DFT results

At the r2SCAN + SOC level, C15 NaAu₂ (r2SCAN structure) shows a G/A (ballistic) across (001) of 0.473 ×10¹⁵ S/m², a G/A (ballistic) across (110) of 0.474 ×10¹⁵ S/m² and a G/A (ballistic) across (111) of 0.450 ×10¹⁵ S/m².

At the r2SCAN + SOC level, YCuSi (P6₃/mmc, hexagonal) (r2SCAN structure) shows a G/A (ballistic) across (0001) of 0.233 ×10¹⁵ S/m², a G/A (ballistic) across (10-10) of 0.294 ×10¹⁵ S/m², a G/A (ballistic) across (11-20) of 0.297 ×10¹⁵ S/m² and a G/A (ballistic) across (10-11) of 0.285 ×10¹⁵ S/m².

According to hybrid DFT (HSE06), CaBe2Ge2-type SrPt₂As₂ (r2SCAN structure) has a G/A (ballistic) across (001) of 0.223 ×10¹⁵ S/m², a G/A (ballistic) across (100) of 0.553 ×10¹⁵ S/m², a G/A (ballistic) across (110) of 0.553 ×10¹⁵ S/m², a G/A (ballistic) across (101) of 0.520 ×10¹⁵ S/m² and a G/A (ballistic) across (111) of 0.538 ×10¹⁵ S/m².

At the r2SCAN + SOC level, LuOs₂Si₂ (I4/mmm, tetragonal) (remark: not checked against measurements) shows a G/A (ballistic) across (001) of 0.654 ×10¹⁵ S/m², a G/A (ballistic) across (100) of 0.568 ×10¹⁵ S/m², a G/A (ballistic) across (110) of 0.540 ×10¹⁵ S/m², a G/A (ballistic) across (101) of 0.586 ×10¹⁵ S/m², a G/A (ballistic) across (111) of 0.541 ×10¹⁵ S/m² and a direction-averaged specific Sharvin conductance of 0.597 ×10¹⁵ S/m².

According to hybrid DFT (HSE06), α-Ti (remark: not checked against measurements; the lattice has imaginary phonons at 295 K in one or more functionals) has a G/A (ballistic) across (0001) of 0.591 ×10¹⁵ S/m², a G/A (ballistic) across (10-10) of 0.540 ×10¹⁵ S/m², a G/A (ballistic) across (11-20) of 0.548 ×10¹⁵ S/m², a G/A (ballistic) across (10-11) of 0.557 ×10¹⁵ S/m² and a direction-averaged specific Sharvin conductance of 0.564 ×10¹⁵ S/m².

At the DFT (r2SCAN) level, YAl₂Ge₂ (P-3m1, trigonal) (r2SCAN structure) shows a G/A (ballistic) across (0001) of 0.145 ×10¹⁵ S/m², a G/A (ballistic) across (10-10) of 0.506 ×10¹⁵ S/m², a G/A (ballistic) across (11-20) of 0.513 ×10¹⁵ S/m² and a G/A (ballistic) across (10-11) of 0.453 ×10¹⁵ S/m².

At the DFT-PBEsol level, Zr₃As₂ (Pnma, orthorhombic) (r2SCAN structure, axes b < c < a) shows a G/A (ballistic) across (001) of 0.277 ×10¹⁵ S/m², a G/A (ballistic) across (100) of 0.237 ×10¹⁵ S/m², a G/A (ballistic) across (010) of 0.221 ×10¹⁵ S/m², a G/A (ballistic) across (110) of 0.223 ×10¹⁵ S/m², a G/A (ballistic) across (101) of 0.270 ×10¹⁵ S/m² and a G/A (ballistic) across (011) of 0.231 ×10¹⁵ S/m².

According to hybrid DFT (HSE06), L12 NbZn₃ (Pm-3m, cubic) (r2SCAN structure) has a G/A (ballistic) across (001) of 0.492 ×10¹⁵ S/m², a G/A (ballistic) across (110) of 0.505 ×10¹⁵ S/m² and a G/A (ballistic) across (111) of 0.481 ×10¹⁵ S/m².

At the DFT (r2SCAN) level, Pd₂As (P-62m, hexagonal) (r2SCAN structure) shows a G/A (ballistic) across (0001) of 0.492 ×10¹⁵ S/m², a G/A (ballistic) across (10-10) of 0.525 ×10¹⁵ S/m², a G/A (ballistic) across (11-20) of 0.529 ×10¹⁵ S/m² and a G/A (ballistic) across (10-11) of 0.499 ×10¹⁵ S/m².

At the DFT-PBEsol level, Sc₃P₂ (Pnma, orthorhombic) (r2SCAN structure, axes b < a < c) shows a G/A (ballistic) across (001) of 0.150 ×10¹⁵ S/m², a G/A (ballistic) across (100) of 0.183 ×10¹⁵ S/m², a G/A (ballistic) across (010) of 0.351 ×10¹⁵ S/m², a G/A (ballistic) across (110) of 0.322 ×10¹⁵ S/m², a G/A (ballistic) across (101) of 0.185 ×10¹⁵ S/m² and a G/A (ballistic) across (011) of 0.342 ×10¹⁵ S/m².

At the hybrid DFT (HSE06) level, RhBi₃ (Pnma, orthorhombic) (r2SCAN structure, axes b < a < c) (remark: without dispersion, so weakly bound layers or chains may lie too far apart) shows a G/A (ballistic) across (111) of 0.385 ×10¹⁵ S/m².

At the DFT-PBEsol level, NiPdGe (P4/nmm) (r2SCAN structure) shows a G/A (ballistic) across (001) of 0.248 ×10¹⁵ S/m², a G/A (ballistic) across (100) of 0.293 ×10¹⁵ S/m², a G/A (ballistic) across (110) of 0.286 ×10¹⁵ S/m², a G/A (ballistic) across (101) of 0.284 ×10¹⁵ S/m² and a G/A (ballistic) across (111) of 0.275 ×10¹⁵ S/m².

According to r2SCAN + SOC, CaPd2P2 (I4/mmm) (remark: not checked against measurements) has a G/A (ballistic) across (001) of 0.656 ×10¹⁵ S/m², a G/A (ballistic) across (100) of 0.485 ×10¹⁵ S/m², a G/A (ballistic) across (110) of 0.497 ×10¹⁵ S/m², a G/A (ballistic) across (101) of 0.532 ×10¹⁵ S/m², a G/A (ballistic) across (111) of 0.512 ×10¹⁵ S/m² and a direction-averaged specific Sharvin conductance of 0.565 ×10¹⁵ S/m².

At the hybrid DFT (HSE06) level, LaIrIn2 (Cmcm) (r2SCAN structure, axes a < c < b) shows a G/A (ballistic) across (111) of 0.390 ×10¹⁵ S/m².

According to DFT (r2SCAN), B2 MgTl (Pm-3m, cubic) (r2SCAN structure) has a G/A (ballistic) across (001) of 0.781 ×10¹⁵ S/m², a G/A (ballistic) across (110) of 0.863 ×10¹⁵ S/m² and a G/A (ballistic) across (111) of 0.908 ×10¹⁵ S/m².

At the DFT-PBEsol level, ScNi₂In (Fm-3m, cubic) (r2SCAN structure) shows a G/A (ballistic) across (001) of 0.740 ×10¹⁵ S/m², a G/A (ballistic) across (110) of 0.821 ×10¹⁵ S/m² and a G/A (ballistic) across (111) of 0.880 ×10¹⁵ S/m².

At the LAK level, YB₆ (Pm-3m, cubic) (r2SCAN structure) shows a G/A (ballistic) across (001) of 0.505 ×10¹⁵ S/m², a G/A (ballistic) across (110) of 0.467 ×10¹⁵ S/m² and a G/A (ballistic) across (111) of 0.476 ×10¹⁵ S/m².

According to r2SCAN + SOC, NbPdSi (Pnma) (r2SCAN structure, axes b < a < c) has a G/A (ballistic) across (111) of 0.377 ×10¹⁵ S/m².

According to r2SCAN + SOC, TlCu₂Te₂ (I4/mmm, tetragonal) (r2SCAN structure) has a G/A (ballistic) across (001) of 0.116 ×10¹⁵ S/m², a G/A (ballistic) across (100) of 0.344 ×10¹⁵ S/m², a G/A (ballistic) across (110) of 0.355 ×10¹⁵ S/m², a G/A (ballistic) across (101) of 0.334 ×10¹⁵ S/m² and a G/A (ballistic) across (111) of 0.351 ×10¹⁵ S/m².

According to RPBE, gamma-TiCu (P4/nmm, tetragonal) (remark: not checked against measurements) has a G/A (ballistic) across (001) of 0.519 ×10¹⁵ S/m², a G/A (ballistic) across (100) of 0.713 ×10¹⁵ S/m², a G/A (ballistic) across (110) of 0.679 ×10¹⁵ S/m², a G/A (ballistic) across (101) of 0.688 ×10¹⁵ S/m², a G/A (ballistic) across (111) of 0.672 ×10¹⁵ S/m² and a direction-averaged specific Sharvin conductance of 0.655 ×10¹⁵ S/m².

According to RPBE, LuNi₂Si₂ (I4/mmm, tetragonal) (remark: not checked against measurements) has a G/A (ballistic) across (001) of 0.865 ×10¹⁵ S/m², a G/A (ballistic) across (100) of 0.676 ×10¹⁵ S/m², a G/A (ballistic) across (110) of 0.644 ×10¹⁵ S/m², a G/A (ballistic) across (101) of 0.720 ×10¹⁵ S/m², a G/A (ballistic) across (111) of 0.673 ×10¹⁵ S/m² and a direction-averaged specific Sharvin conductance of 0.750 ×10¹⁵ S/m².

At the r2SCAN + SOC level, CaRhIn (Pnma) (r2SCAN structure, axes b < a < c) shows a G/A (ballistic) across (001) of 0.449 ×10¹⁵ S/m², a G/A (ballistic) across (100) of 0.433 ×10¹⁵ S/m², a G/A (ballistic) across (010) of 0.504 ×10¹⁵ S/m², a G/A (ballistic) across (110) of 0.524 ×10¹⁵ S/m², a G/A (ballistic) across (101) of 0.431 ×10¹⁵ S/m² and a G/A (ballistic) across (011) of 0.515 ×10¹⁵ S/m².

At the DFT-PBEsol level, AgAuCd₂ (Fm-3m, cubic) (r2SCAN structure) (remark: the lattice has imaginary phonons at 295 K in one or more functionals) shows a G/A (ballistic) across (001) of 0.788 ×10¹⁵ S/m², a G/A (ballistic) across (110) of 0.769 ×10¹⁵ S/m² and a G/A (ballistic) across (111) of 0.798 ×10¹⁵ S/m².

According to r2SCAN + SOC, CaCo2Si2 (I4/mmm) (remark: not checked against measurements) has a G/A (ballistic) across (001) of 0.540 ×10¹⁵ S/m², a G/A (ballistic) across (100) of 0.424 ×10¹⁵ S/m², a G/A (ballistic) across (110) of 0.415 ×10¹⁵ S/m², a G/A (ballistic) across (101) of 0.448 ×10¹⁵ S/m², a G/A (ballistic) across (111) of 0.423 ×10¹⁵ S/m² and a direction-averaged specific Sharvin conductance of 0.460 ×10¹⁵ S/m².

According to r2SCAN + SOC, SrPb (Cmcm) (r2SCAN structure, axes c < a < b) has a G/A (ballistic) across (001) of 0.224 ×10¹⁵ S/m², a G/A (ballistic) across (100) of 0.179 ×10¹⁵ S/m², a G/A (ballistic) across (010) of 0.129 ×10¹⁵ S/m², a G/A (ballistic) across (110) of 0.184 ×10¹⁵ S/m², a G/A (ballistic) across (101) of 0.217 ×10¹⁵ S/m² and a G/A (ballistic) across (011) of 0.215 ×10¹⁵ S/m².

At the DFT-PBEsol level, LaRhZn (Pnma, orthorhombic) (r2SCAN structure, axes b < a < c) shows a G/A (ballistic) across (001) of 0.252 ×10¹⁵ S/m², a G/A (ballistic) across (100) of 0.271 ×10¹⁵ S/m², a G/A (ballistic) across (010) of 0.394 ×10¹⁵ S/m², a G/A (ballistic) across (110) of 0.372 ×10¹⁵ S/m², a G/A (ballistic) across (101) of 0.272 ×10¹⁵ S/m² and a G/A (ballistic) across (011) of 0.389 ×10¹⁵ S/m².

According to DFT (r2SCAN), Mo2RuB2 (Pnnm) (r2SCAN structure, axes c < a < b) has a G/A (ballistic) across (001) of 0.763 ×10¹⁵ S/m², a G/A (ballistic) across (100) of 0.447 ×10¹⁵ S/m², a G/A (ballistic) across (010) of 0.627 ×10¹⁵ S/m², a G/A (ballistic) across (110) of 0.536 ×10¹⁵ S/m², a G/A (ballistic) across (101) of 0.715 ×10¹⁵ S/m² and a G/A (ballistic) across (011) of 0.747 ×10¹⁵ S/m².

According to hybrid DFT (HSE06), Zr₃O (P6₃22, hexagonal) (r2SCAN structure) has a G/A (ballistic) across (0001) of 0.464 ×10¹⁵ S/m², a G/A (ballistic) across (10-10) of 0.216 ×10¹⁵ S/m², a G/A (ballistic) across (11-20) of 0.218 ×10¹⁵ S/m² and a G/A (ballistic) across (10-11) of 0.383 ×10¹⁵ S/m².

According to LAK, Li₂AgSn (Fm-3m, cubic) (r2SCAN structure) (remark: the lattice has imaginary phonons at 295 K in one or more functionals) has a G/A (ballistic) across (001) of 0.661 ×10¹⁵ S/m², a G/A (ballistic) across (110) of 0.691 ×10¹⁵ S/m² and a G/A (ballistic) across (111) of 0.703 ×10¹⁵ S/m².

According to hybrid DFT (HSE06), HfWSi (Pnma, orthorhombic) (r2SCAN structure, axes b < a < c) has a G/A (ballistic) across (111) of 0.304 ×10¹⁵ S/m².

At the DFT (r2SCAN) level, Re₃N (P-6m2, hexagonal) (r2SCAN structure) shows a G/A (ballistic) across (0001) of 0.986 ×10¹⁵ S/m², a G/A (ballistic) across (10-10) of 0.729 ×10¹⁵ S/m², a G/A (ballistic) across (11-20) of 0.740 ×10¹⁵ S/m² and a G/A (ballistic) across (10-11) of 0.818 ×10¹⁵ S/m².

According to DFT (r2SCAN), SrPdIn₄ (Cmcm, orthorhombic) (r2SCAN structure, axes a < c < b) has a G/A (ballistic) across (001) of 0.415 ×10¹⁵ S/m², a G/A (ballistic) across (100) of 0.524 ×10¹⁵ S/m², a G/A (ballistic) across (010) of 0.370 ×10¹⁵ S/m², a G/A (ballistic) across (110) of 0.518 ×10¹⁵ S/m², a G/A (ballistic) across (101) of 0.493 ×10¹⁵ S/m² and a G/A (ballistic) across (011) of 0.420 ×10¹⁵ S/m².